First-principles data

At the DFT-PBE level, the neutral Mg vacancy in cubic Laves phase MgZn$_{2}$ (supercell of 24 atoms, under magnesium-rich conditions) (remark: doubtful) shows a formation energy of 1.0 eV.